Crystal & Symmetry & Functional & Result \\
\hline
PbGaF$_{5}$ & I4/m & r²SCAN+SOC & spin splitting of the valence band 0.00 meV; VB spin-splitting coefficient α 0.00 eV Å; CB spin splitting 0.00 meV; spin-splitting coefficient α for conduction electrons 0.00 eV Å \\
K$_{3}$Y(BO$_{3}$)$_{2}$ & P-3m1 & r²SCAN+SOC & spin splitting of the valence band 0.00 meV; VB spin-splitting coefficient α 0.00 eV Å; CB spin splitting 0.00 meV; spin-splitting coefficient α for conduction electrons 0.00 eV Å \\
CsCuHfSe2S & Cmcm & r²SCAN+SOC & spin splitting of the valence band 0.00 meV; VB spin-splitting coefficient α 0.00 eV Å; CB spin splitting 0.00 meV; spin-splitting coefficient α for conduction electrons 0.00 eV Å \\
C$_{6}$H$_{8}$CdN$_{10}$S$_{2}$ & P2$_{1}$/c & r²SCAN+SOC & spin splitting of the valence band 0.00 meV; VB spin-splitting coefficient α 0.00 eV Å; CB spin splitting 0.00 meV; spin-splitting coefficient α for conduction electrons 0.00 eV Å \\
C$_{8}$H$_{12}$O$_{2}$ & P-1 & r²SCAN+SOC & spin splitting of the valence band 0.00 meV; VB spin-splitting coefficient α 0.00 eV Å; CB spin splitting 0.00 meV; spin-splitting coefficient α for conduction electrons 0.00 eV Å \\
Cs2TeSe4 & C2/m & r²SCAN+SOC & spin splitting of the valence band 0.00 meV; VB spin-splitting coefficient α 0.00 eV Å; CB spin splitting 0.00 meV; spin-splitting coefficient α for conduction electrons 0.00 eV Å \\
RbKAu4P2 & I-4m2 & r²SCAN+SOC & spin splitting of the valence band 0.00 meV; CB spin splitting 0.00 meV; spin-splitting coefficient α for conduction electrons 0.15 eV Å \\
La$_{2}$CuInS$_{5}$ & Pnma & r²SCAN+SOC & spin splitting of the valence band 0.00 meV; VB spin-splitting coefficient α 0.00 eV Å; CB spin splitting 0.00 meV; spin-splitting coefficient α for conduction electrons 0.00 eV Å \\